VHfCN (P4/mmm, tetragonal) by DFT-r2SCAN (remark: doubtful: it includes the strain energy of another functional's geometry) -> formation energy -1.14 eV/atom
MgCdNF (P3m1, trigonal) by SevenNet-0 (machine-learned potential) -> formation energy -0.96 eV/atom
Bi5GaSe4Te5 (P3m1, trigonal) by r²SCAN+D3(BJ) -> formation energy -0.31 eV/atom
RuIrGeSi (P4mm) by MACE-MPA-0 (machine-learned potential) -> formation energy -0.32 eV/atom